Simulation summary

gaseous aluminium trichloride dimer (Al2Cl6), Cl atom (bonded to Al; one of 4 alike), isolated molecule
functional: r²SCAN+rVV10
bond distance R(Cl–Al): 2.07 Å

clean Ir(111) surface, Cl atom (bonded to Al) of intact adsorbed AlCl3, at a coverage of 0.98/nm²
functional: r²SCAN+rVV10
bond distance R(Cl–Al): 2.10 Å
height h above the top non-H atom of the adsorbate-free slab: 4.0 Å

amorphous InGaZnO₄ with a surface OH density of 6.9 nm⁻², Cl atom (bonded to Al, and to Ga of the surface) of intact adsorbed AlCl3, at a coverage of 0.86/nm²
functional: r²SCAN+rVV10
remark: one small patch, and a learned potential made the glass; the surface is metastable, as it has a lower form; a bond of the surface opens
bond distance R(Cl–Al): 2.21 Å
Cl–Ga(surf) bond length: 2.58 Å
height h above the top non-H atom of the adsorbate-free slab: 0.5 Å

bare β-Si₃N₄ (0001) surface, Cl atom (bonded to Al) of intact adsorbed AlCl3, at a coverage of 0.67/nm²
functional: r²SCAN+rVV10
remark: the surface is metastable, as it has a lower form; at best metastable, as a reacted form is lower
bond distance R(Cl–Al): 2.07 Å
height h above the top non-H atom of the adsorbate-free slab: 2.8 Å

AlN(101̄0) slab with each top Al terminated by a single NH₂ and each top N by a single H, Cl atom (in AlCl2; bonded to Al; accepting 3 H bonds from N; one of 2 alike) of the adsorbed product of the step N-H* + AlCl3 → N-AlCl2* + HCl, at a coverage of 1.08/nm²
functional: r²SCAN+rVV10
remark: the product may have lower forms
bond distance R(Cl–Al): 2.16 Å
shortest H···acceptor distance among hydrogen bonds accepted from N: 2.40 Å
height h above the top non-H atom of the adsorbate-free slab: 1.3 Å

α-cristobalite SiO2(101) with 4.9 single silanols per nm², Cl atom (bonded to Al; one of 5 alike) of intact adsorbed Al2Cl6, coverage 0.61 per nm²
functional: r²SCAN+rVV10
remark: partly dissociated, with a bond stretched by over 18%; at best metastable, as a reacted form is lower
bond distance R(Cl–Al): 2.08 Å
height h above the top non-H atom of the adsorbate-free slab: 2.0 Å

clean Ru(0001) surface, Cl atom (in AlCl2; bonded to Al) of reacted AlCl3 (split into AlCl2 (on Ru) and Cl (on Ru)), at a coverage of 0.99/nm²
functional: r²SCAN+rVV10
remark: other products may be lower
bond distance R(Cl–Al): 2.10 Å
height h above the top non-H atom of the adsorbate-free slab: 3.9 Å

bare (010) surface of NiSi (space group Pnma, b < a and b < c), Cl atom (in AlCl2; bonded to Al, and to Ni of the surface) of reacted AlMeCl2 (split into AlCl2 (on Ni and Si) and CH3 (on Si)), at a coverage of 0.89/nm²
functional: r²SCAN+rVV10
remark: the thin slab distorts; the surface is metastable, as it has a lower form; other products may be lower
bond distance R(Cl–Al): 2.23 Å
Cl–Ni(surf) bond length: 2.41 Å
height h above the top non-H atom of the adsorbate-free slab: 2.4 Å